According to r2SCAN, MgV2S6 [C2/m] (-1.5% biaxial strain in the (001) plane) (remark: doubtful) has a static dielectric constant κ of 16.7.

At the MACE-MPA-0 (machine-learned potential) level, CaZn3Te4 [Pm] shows an E_f of -0.67 eV atom⁻¹.

At the r2SCAN level, NiAs-type ScTe [P63/mmc] (remark: doubtful) shows a mean Fermi speed of 2.987 10⁵ m/s.

At the r2SCAN level, Sc2Pd3Sn2 [R3m] shows a ρ(300 K) of 65.1 micro-ohm cm.

According to PBEsol, Sc3Hf2ZrNi6 [C2/m] has an E_f of -0.45 eV atom⁻¹.

At the HSE06 level, Pb3SnTi2O9 [P4mm] shows a calculated band gap of 2.40 eV.

According to r2SCAN, CsVTe3 [C2221] has a lowest optical phonon frequency at Γ (imaginary shown as negative) of 32.12 1/cm.

According to PET-OMat-S+D3(BJ) (machine-learned potential), Cu2TeI6 [R-3] has an elastic stiffness constant C44 of 5.70 GPa, an ω_max(Γ) of the simulation cell of 181.5 1/cm and an isotropic Poisson ratio (VRH) of 0.297.

At the GFN1-xTB (tight binding) level, ordered AlP0.5As0.5 [Pmc21] (+1.5% uniaxial strain along [100], other dimensions held) shows a strain energy per atom of 1.711 meV atom⁻¹ and a tension-positive uniaxial stress of 1.682 GPa.

At the PET-OMat-S (machine-learned potential) level, NiCu4Al5 [P4/mmm] shows an incompressibility of 122 GPa.

At the TPSS level, Mg3BAsO3 [P63/mmc] shows a calculated smallest direct gap of 0.997 eV.

According to r2SCAN+D3(BJ), In2GaAl2P5 [I-4m2] has a cell volume per atom of 22.1 Å^3/atom.